DFT results

Q: What does r2SCAN+D3(BJ) give for monoclinic Zr$_{2}$TiV$_{3}$N$_{8}$ in Cm, #8 (remark: doubtful: the cell and its end members may not have kept one structure)?
A: The formation energy referenced to the Cmcm phases of ZrTi$_{2}$N$_{4}$ and ZrV$_{2}$N$_{4}$ is -3.264 meV per atom.

Task: estimate the HSEsol result for a (100)-oriented surface of tetragonal Cd$_{4}$HgSe$_{5}$ in I$\bar{4}$m2, #119 (film 8.6 angstroms in thickness).
Answer: theoretical lowest direct band-gap energy E$_{dir}$ 1.881 eV

Task: estimate the DFT (LDA) result for orthorhombic Co$_{2}$CuAgAl$_{4}$ in C222, #21.
Answer: mean atomic volume 13 Å^3/atom

Q: What does optPBE-vdW give for Zr4P3S in R-3m?
A: The DOS within ~0.4 eV of E$_{F}$ is 0.478 states/eV per atom.

Q: What does PET-OMAD-S (machine-learned potential) give for La4Se3S5 in P1?
A: The formation enthalpy is -1.6 eV per atom.

Q: What does DFT-r2SCAN give for a germanium-on-oxygen substitution (Ge$_{O}$) in 2H-ScCuO$_{2}$ (1 out of 16)?
A: The substitution energy E$_{sub}$ is 7.4 eV.

Q: What does N12-SX give for tetragonal MgSeO$_{4}$ (magnesium selenate) in I$\bar{4}$, #82?
A: The electron effective mass is 0.68 m₀.

Task: estimate the N12 result for a sheet of WMoS3Se (remark: doubtful).
Answer: electron affinity (EA) 3.9 eV

Task: estimate the r2SCAN+SOC result for monoclinic Ca$_{2}$LaYGa$_{4}$Si$_{3}$Ge in Cm, #8 (remark: doubtful: it includes the strain energy of another functional's geometry).
Answer: formation enthalpy -0.6 eV per atom

Task: estimate the DFT-PBEsol result for tetragonal FeNi$_{5}$ in P4/mmm, #123 (remark: without LO-TO splitting).
Answer: highest-frequency Γ mode without LO–TO splitting 298 cm-1

Task: estimate the DFT-r2SCAN result for In substituting for Se (site 2 of 2) in GaSe in P-6m2 (1 in 16) (remark: doubtful: it includes the strain energy of another functional's geometry).
Answer: substitution energy E$_{sub}$ 3.4 eV

Task: estimate the DFT-PBEsol result for the (11-20) surface of Sc2SbTe in P63/mmc (6.1 Å film).
Answer: surface energy per unit area 1.1 J m⁻²

Task: estimate the DFT-HSE06 result for a (11$\bar{2}$0) surface slab of RhPd (≈10 Å thick, Pd → Pt substitution at the outermost Pd sites).
Answer: workfunction 5.1 eV

Q: What does DFT-r2SCAN give for orthorhombic Pt$_{5}$Pd$_{2}$Zn in Pbam, #55?
A: The DOS within ~0.4 eV of E$_{F}$ is 1.037 states/eV per atom.

Q: What does DFT-r2SCAN give for the (010) surface of ScZr5N6 in C2/m (4.8 Å film)?
A: The DOS within ~0.2 eV of E$_{F}$ is 0.596 states/eV per atom.

Q: What does DFT-r2SCAN give for a (100)-oriented surface of tetragonal Np$_{2}$Rh$_{2}$In in P4/mbm, #127 (film 3.7 angstroms in thickness)?
A: The net spin moment is 1.6 Bohr magnetons per atom.